Q: What does r2SCAN+U with independent particles and r2SCAN+U's gap, at long wavelengths give for Y<sub>2</sub>Cu<sub>2</sub>O<sub>5</sub> in Pnma?
A: The static birefringence Δn (IPA) is 0.054 and the n(0) (IPA) is 2.21.

Q: What does r2SCAN with independent particles and HSE06's gap, at long wavelengths give for CuSbTeS in P3m1?
A: The static birefringence Δn (IPA) is 0.827 and the n(0) (IPA) is 4.51.

Task: estimate the r2SCAN+U with independent particles and r2SCAN+U's gap, at long wavelengths result for ordered W<sub>0.5</sub>Mo<sub>0.5</sub>O<sub>2</sub> in Cmmm.
Answer: static birefringence Δn (IPA) 0.529 and n(0) (IPA) 2.64

Task: estimate the r2SCAN with independent particles and G0W0's gap, at long wavelengths result for zinc-blende GeSi in F-43m.
Answer: static birefringence Δn (IPA) 0.000 and n(0) (IPA) 3.44

Task: estimate the r2SCAN+rVV10 with independent particles and HSE06's gap, at long wavelengths result for Ag2In2Te3S in C2.
Answer: static birefringence Δn (IPA) 0.025 and n(0) (IPA) 2.90

Task: estimate the r2SCAN+rVV10 with independent particles and HSE06's gap, at long wavelengths result for BaIn<sub>2</sub>O<sub>4</sub> in P2<sub>1</sub>/c.
Answer: static birefringence Δn (IPA) 0.014 and n(0) (IPA) 2.01

Task: estimate the r2SCAN+U with independent particles and r2SCAN+U's gap, at long wavelengths result for AlCr<sub>3</sub>RhO<sub>12</sub> in R-3.
Answer: static birefringence Δn (IPA) 0.070 and n(0) (IPA) 2.62

Q: What does r2SCAN+rVV10 with independent particles and HSE06's gap, at long wavelengths give for Na2MgSnS4 in P2/m?
A: The static birefringence Δn (IPA) is 0.133 and the n(0) (IPA) is 2.32.

Task: estimate the r2SCAN+U with independent particles and r2SCAN+U's gap, at long wavelengths result for CuScO3 in R3c.
Answer: static birefringence Δn (IPA) 0.056 and n(0) (IPA) 3.23

Q: What does r2SCAN+U with independent particles and r2SCAN+U's gap, at long wavelengths give for CoFe2TcO6 in R3?
A: The static birefringence Δn (IPA) is 0.058 and the n(0) (IPA) is 2.71.

Q: What does r2SCAN with independent particles and HSE06's gap, at long wavelengths give for Ag<sub>2</sub>WO<sub>4</sub> in Pnnm?
A: The static birefringence Δn (IPA) is 0.087 and the n(0) (IPA) is 2.18.

Q: What does r2SCAN+U with independent particles and r2SCAN+U's gap, at long wavelengths give for Ti2O3 in C2/c?
A: The static birefringence Δn (IPA) is 0.108 and the n(0) (IPA) is 2.62.